Simulation summary

r2SCAN+rVV10 gives the reaction O-H* + RuO4 → O-RuO3(OH)* at a full inhibitor layer of 1,3-dimethylimidazol-2-ylidene (bound by IMe + H* → C5H9N2*; 0.7 per nm²) on amorphous SiO2 with 4.1 OH per 100 Å² of surface (A = 1.45 nm² per cell) (remark: one patch of a glass that a learned potential made; the slab has a lower form) a smaller reactive H-O separation at the transition state of 1.10 Å, a max of the two reacting H-O distances at the TS of 1.35 Å and a length of the reacting Ru–O bond in the transition-state structure of 2.22 Å.